Calculated properties

- La3GeS2 (P-3m1): r2SCAN+rVV10 shear modulus G 40.7 GPa, Young modulus 103 GPa, Poisson coefficient 0.26, density 5.62 g/cm3, bulk modulus of elasticity 71.5 GPa, universal anisotropy index A^U 1.3
- LaYZr2O7 (Imma): r2SCAN meta-GGA shear modulus G 92.6 GPa, Young modulus 236 GPa, Poisson coefficient 0.27, density 5.73 g/cm3, bulk modulus of elasticity 173 GPa, universal anisotropy index A^U 0.01
- La3Zn8Al3 (Immm): r2SCAN meta-GGA shear modulus G 39.8 GPa, Young modulus 101 GPa, Poisson coefficient 0.27, density 6.13 g/cm3, bulk modulus of elasticity 72.7 GPa, universal anisotropy index A^U 0.92
- Zr3RuRh2 (P4/mmm): r2SCAN meta-GGA shear modulus G 41.3 GPa, Young modulus 115 GPa, Poisson coefficient 0.39, density 9.17 g/cm3, bulk modulus of elasticity 181 GPa, universal anisotropy index A^U 0.84
- Ti2Al (Cmcm): r2SCAN meta-GGA shear modulus G 68.6 GPa, Young modulus 170 GPa, Poisson coefficient 0.24, density 4.08 g/cm3, bulk modulus of elasticity 109 GPa, universal anisotropy index A^U 0.22
- Y2Pd3ZnAl4 (P-4m2): r2SCAN meta-GGA shear modulus G 20.0 GPa, Young modulus 56.6 GPa, Poisson coefficient 0.41, density 6.04 g/cm3, bulk modulus of elasticity 108 GPa, universal anisotropy index A^U 6.0
- γ2-AuZn3: r2SCAN meta-GGA shear modulus G 29.4 GPa, Young modulus 81.4 GPa, Poisson coefficient 0.38, density 10.8 g/cm3, bulk modulus of elasticity 117 GPa, universal anisotropy index A^U 0.93
- Y3RuPt2 (P4/mmm): r2SCAN meta-GGA shear modulus G 45.7 GPa, Young modulus 122 GPa, Poisson coefficient 0.33, density 10.2 g/cm3, bulk modulus of elasticity 121 GPa, universal anisotropy index A^U 0.12